With DFT-r2SCAN, we obtain for AuPTeI in Pmc2₁, No. 26 (remark: doubtful: it includes the strain energy of another functional's geometry) a ΔE_mix vs. Pmma AuTe₂I and Pmma AuP₂I of 18.04 meV/atom.